- C (Fd-3m): DFT (r2SCAN) polycrystalline shear modulus in the Voigt-Reuss-Hill approximation 547.9 GPa, polycrystalline Young's modulus (Hill) 1173 GPa, second-order elastic constant C11 1113 GPa, second-order elastic constant C12 127.1 GPa, second-order elastic constant C44 588.0 GPa; vs expt.: shear modulus = 540 GPa (diamond, 298 K, polycrystalline average), Young's modulus = 1140 GPa (diamond, indenter), C11 = 1076 GPa (diamond, single crystal, 293 K, ultrasonic), C12 = 125.2 GPa (diamond), C44 = 576 GPa (diamond, 300 K)